Calculated properties

r2SCAN with semicore states run on amorphous InGaZnO4 of low density (5.53 g/cm³), Zn atom (bonded to 5 O at 1.93 to 2.26 Å), defect-free, quenched sample 5 (remark: such values missed their lab check; a learned potential made the glass) finished: ⁶⁷Zn C_Q = 25.3 MHz